[r²SCAN-D4/SMD//B3LYP-D4 with no outer waters] the aqueous equilibrium [Sb(OH)4]⁻ + C3H4O4 ⇌ [Sb(C3H2O4)(OH)2(H2O)]⁻ + H2O, ligand, in any protonation state: malonate (remark: not checked against measurements, and ωB97M-V/SMD's mean absolute error on binding constants is 8.1 log units): common logarithm of the reaction equilibrium constant at 25 °C = 10.7